First-principles data

NaNiCl3 (space group R-3); PBEsol+DMFT; theoretical band gap: 5.4 eV
Ge4SnSSe4 (space group R3m), +2.25% [1-100] uniaxial strain; r2SCAN meta-GGA; theoretical band gap: 0.4 eV
HfTiSe2Te2 (space group P2/m), +1% [010] uniaxial strain; PBEsol+DMFT; theoretical band gap: 0.0 eV
Na2ThBr3Cl3 (space group P31m); r2SCAN+D3(BJ); theoretical band gap: 4.7 eV